Calculated properties

InSScTe₂, 2D sheet, in-plane strain: -2%, biaxial
functional: PBEsol
remark: doubtful
ionization energy: 4.67 eV

S₃SeZn₄ (P3m1, No. 156)
functional: r2SCAN
theoretical band gap: 2.26 eV